First-principles data

crystal	symmetry	theory	result
BaGe2Br6	C2/m	DD-RSH-CAM	calculated Eg^dir 4.102 eV
Hf2PbGeO8	Cmm2	DFT (r2SCAN)	reciprocal of the direction-averaged inverse hole effective mass 1.947 m₀